- T2-MgAl2C2 (P-3m1), +2.4% biaxial strain in the (0001) plane: GLLB-SC theoretical band gap 3.02 eV
- InGaAlN3 (Imm2): r²SCAN hole mass (harmonic mean over directions) 0.434 m_e